Calculated properties

According to r2SCAN meta-GGA, the TiTaB3 (001) surface (Cmcm, No. 63) (d_slab = 7.7 Å) has a near-Fermi-level density of states (DOS, window half-width ≈ 0.2 eV) of 0.368 states/eV per atom.